At the r2SCAN level, the (110) surface of Ag2AlBS4 (I-4) (ending in S over AgB, from the bulk band edges) shows an ionization energy of 6.1 eV.

According to r2SCAN with HSE06 band edges, a Re-for-Zr substitution in ZrO<sub>2</sub> (P4<sub>2</sub>/nmc) has a unpaired electrons (charge +3) of 0.00, a unpaired electrons (charge +2) of 1, a unpaired electrons (charge +1) of 2, a unpaired electrons (charge 0) of 1 and a unpaired electrons (charge -1) of 0.00.

At the r2SCAN with HSE06 band edges level, a S monovacancy in ordered Mg<sub>0.2</sub>Zn<sub>0.8</sub>S (P3m1) (site 1a at 0 0 0.13) shows an emission width at 300 K (electron capture at charge +1) of 0.59 eV.

According to HSE06, the NiCoCr<sub>4</sub>S<sub>8</sub> (100) surface (F-43m) (Ni-terminated, with Cr<sub>2</sub>S<sub>4</sub> beneath, from the bulk band edges) has an ionization energy of 6.3 eV.